DFT results

Compound; Symmetry; Case; Theory; Remark; Result
(001) CaLaSi2 surface; Cmcm, no. 63; 16.4-Å-thick slab; DFT-r2SCAN; -; "mean distance to the closest neighbouring atom 2.742 angstrom; extent of the slab's atomic coordinates along the surface normal 15.33 angstrom; shortest nearest-neighbor distance 2.366 angstrom"
(10-10) As2BaCu4 surface; R-3m, no. 166; 3.6-Å-thick slab; DFT-PBEsol; -; "mean distance to the closest neighbouring atom 2.457 angstrom; extent of the slab's atomic coordinates along the surface normal 3.728 angstrom; shortest nearest-neighbor distance 2.304 angstrom"
(010) Cd2Se2Te3Zn3 surface; Cm, no. 8; 6.4-Å-thick slab; DFT-HSE06; -; "mean distance to the closest neighbouring atom 2.545 angstrom; extent of the slab's atomic coordinates along the surface normal 4.753 angstrom; shortest nearest-neighbor distance 2.398 angstrom"
(010) Cd2SeTe surface; Cm, no. 8; 8.9-Å-thick slab; DFT-HSE06; -; "mean distance to the closest neighbouring atom 2.660 angstrom; extent of the slab's atomic coordinates along the surface normal 7.479 angstrom; shortest nearest-neighbor distance 2.577 angstrom"
(110) lithium iodide surface; Fm-3m, no. 225; 10.5-Å-thick slab; DFT-HSE06; -; "mean distance to the closest neighbouring atom 2.844 angstrom; extent of the slab's atomic coordinates along the surface normal 8.587 angstrom; shortest nearest-neighbor distance 2.746 angstrom"
(11-20) Ni3Sn2Zr2 surface; R3m, no. 160; 8.7-Å-thick slab; DFT-r2SCAN; -; "mean distance to the closest neighbouring atom 2.578 angstrom; extent of the slab's atomic coordinates along the surface normal 6.904 angstrom; shortest nearest-neighbor distance 2.494 angstrom"
(100) GeNi3 surface; I4/mmm, no. 139; 7.2-Å-thick slab; DFT-r2SCAN; -; "mean distance to the closest neighbouring atom 2.396 angstrom; extent of the slab's atomic coordinates along the surface normal 5.510 angstrom; shortest nearest-neighbor distance 2.378 angstrom"
(110) Cu3NiPt surface; Imm2, no. 44; 8.4-Å-thick slab; DFT-r2SCAN; -; "mean distance to the closest neighbouring atom 2.493 angstrom; extent of the slab's atomic coordinates along the surface normal 6.483 angstrom; shortest nearest-neighbor distance 2.456 angstrom"
(001) cotunnite-type manganese(II) fluoride surface; -; 10.3-Å-thick slab; DFT-HSE06; not the ground state; "mean distance to the closest neighbouring atom 2.062 angstrom; extent of the slab's atomic coordinates along the surface normal 10.48 angstrom; shortest nearest-neighbor distance 2.060 angstrom"
Br6Ge2Pb; C2/m, no. 12; sheet, 2L; r²SCAN+rVV10; -; "mean distance to the closest neighbouring atom 2.824 angstrom; vertical distance between the top and bottom atoms 9.924 angstrom; mean layer spacing 6.413 angstrom"
AlInSc; -; (11-20) film, thickness ≈ 14 Å, Mg substituted for the outermost Al; DFT-PBEsol; -; "mean distance to the closest neighbouring atom 2.838 angstrom; vertical distance between the top and bottom atoms 12.68 angstrom; nearest-neighbour distance from a substitution site to the rest of the slab 2.879 angstrom"
(100) Ag2BaGaSn surface; P4/nmm, no. 129; 7.1-Å-thick slab; DFT-r2SCAN; -; "mean distance to the closest neighbouring atom 2.821 angstrom; extent of the slab's atomic coordinates along the surface normal 5.230 angstrom; shortest nearest-neighbor distance 2.534 angstrom"
(010) Cd3Mg2S2Se3 surface; Cm, no. 8; 6.3-Å-thick slab; DFT-HSE06; -; "mean distance to the closest neighbouring atom 2.485 angstrom; extent of the slab's atomic coordinates along the surface normal 4.686 angstrom; shortest nearest-neighbor distance 2.369 angstrom"
(11-20) CCrNNb surface; R3m, no. 160; 9.2-Å-thick slab; DFT-PBEsol; -; "mean distance to the closest neighbouring atom 1.941 angstrom; extent of the slab's atomic coordinates along the surface normal 7.655 angstrom; shortest nearest-neighbor distance 1.761 angstrom"
Nb11W; Immm; (001) surface, 14.7 Å film; DFT-r2SCAN; -; "mean distance to the closest neighbouring atom 2.765 angstrom; extent of the slab's atomic coordinates along the surface normal 12.87 angstrom; shortest nearest-neighbor distance 2.679 angstrom"
NiPbF6; R-3; (10-10) surface, 4.5 Å film; DFT-r2SCAN; -; "mean distance to the closest neighbouring atom 1.989 angstrom; extent of the slab's atomic coordinates along the surface normal 4.426 angstrom; shortest nearest-neighbor distance 1.912 angstrom"
(010) monocalcium aluminate surface; P21/m, no. 11; 7.5-Å-thick slab; DFT-HSE06; -; "mean distance to the closest neighbouring atom 1.929 angstrom; extent of the slab's atomic coordinates along the surface normal 5.746 angstrom; shortest nearest-neighbor distance 1.822 angstrom"
CaLa; -; (110) film, ~10 Å thick ({100} of the parent cubic lattice), outermost Ca replaced by Sr; DFT-PBEsol; -; "mean distance to the closest neighbouring atom 3.558 angstrom; vertical distance between the top and bottom atoms 8.774 angstrom; nearest-neighbour distance from a substitution site to the rest of the slab 3.906 angstrom"
(100) CoNi2Si4V2 surface; I4mm, no. 107; 7.5-Å-thick slab; DFT-PBEsol; -; "mean distance to the closest neighbouring atom 2.289 angstrom; extent of the slab's atomic coordinates along the surface normal 6.107 angstrom; shortest nearest-neighbor distance 2.123 angstrom"
YMn2Si; R3m; (11-20) surface, 7.7 Å film; DFT-PBEsol; doubtful; "mean distance to the closest neighbouring atom 2.394 angstrom; extent of the slab's atomic coordinates along the surface normal 6.082 angstrom; shortest nearest-neighbor distance 2.162 angstrom"
(11-20) AsBaTl surface; P3m1, no. 156; 11.5-Å-thick slab; DFT-r2SCAN; -; "mean distance to the closest neighbouring atom 2.989 angstrom; extent of the slab's atomic coordinates along the surface normal 9.712 angstrom; shortest nearest-neighbor distance 2.801 angstrom"
YbGa; Pm-3m; (110) surface, 5.0 Å film; DFT-r2SCAN; -; "mean distance to the closest neighbouring atom 3.012 angstrom; extent of the slab's atomic coordinates along the surface normal 2.923 angstrom; shortest nearest-neighbor distance 3.012 angstrom"
(110) AuMg3Zn2 surface; P4/mmm, no. 123; 7.0-Å-thick slab; DFT-r2SCAN; -; "mean distance to the closest neighbouring atom 2.810 angstrom; extent of the slab's atomic coordinates along the surface normal 4.815 angstrom; shortest nearest-neighbor distance 2.766 angstrom"
(100) Ba2CdSb2 surface; Cmc21, no. 36; 7.3-Å-thick slab; DFT-HSE06; -; "mean distance to the closest neighbouring atom 3.064 angstrom; extent of the slab's atomic coordinates along the surface normal 5.302 angstrom; shortest nearest-neighbor distance 2.772 angstrom"
(001) Cl4SrZn surface; I41/a, no. 88; 3.6-Å-thick slab; DFT-HSE06; -; "mean distance to the closest neighbouring atom 2.405 angstrom; extent of the slab's atomic coordinates along the surface normal 2.319 angstrom; shortest nearest-neighbor distance 2.313 angstrom"
Cu4MnSe4; I-42m; (001) surface, 16.7 Å film; DFT-r2SCAN; -; "mean distance to the closest neighbouring atom 2.386 angstrom; extent of the slab's atomic coordinates along the surface normal 16.20 angstrom; shortest nearest-neighbor distance 2.276 angstrom"
(001) BrLiO2Po surface; P21/m, no. 11; 7.2-Å-thick slab; DFT-HSE06; -; "mean distance to the closest neighbouring atom 2.121 angstrom; extent of the slab's atomic coordinates along the surface normal 5.816 angstrom; shortest nearest-neighbor distance 1.910 angstrom"
AsSbY2; -; (11-20) film, ≈8-Å-thick layer with the outermost Y substituted by La, indices in the ordered crystal's lattice basis; DFT-PBEsol; -; "mean distance to the closest neighbouring atom 2.889 angstrom; vertical distance between the top and bottom atoms 6.502 angstrom; nearest-neighbour distance from a substitution site to the rest of the slab 2.844 angstrom"
(100) Cu2GeSSe2 surface; Cmc21, no. 36; 5.8-Å-thick slab; DFT-HSE06; -; "mean distance to the closest neighbouring atom 2.298 angstrom; extent of the slab's atomic coordinates along the surface normal 4.043 angstrom; shortest nearest-neighbor distance 2.276 angstrom"
Ni2PTe2; P63/mmc; sheet, 3 layers; r²SCAN+D3(BJ); -; "mean distance to the closest neighbouring atom 2.423 angstrom; vertical distance between the top and bottom atoms 22.60 angstrom; mean layer spacing 8.678 angstrom"
(001) BaGa2Ni3 surface; P-1, no. 2; 13.9-Å-thick slab; DFT-r2SCAN; -; "mean distance to the closest neighbouring atom 2.496 angstrom; extent of the slab's atomic coordinates along the surface normal 11.28 angstrom; shortest nearest-neighbor distance 2.300 angstrom"
(100) CoTa2 surface; I4/mcm, no. 140; 12.1-Å-thick slab; DFT-r2SCAN; -; "mean distance to the closest neighbouring atom 2.522 angstrom; extent of the slab's atomic coordinates along the surface normal 10.63 angstrom; shortest nearest-neighbor distance 2.427 angstrom"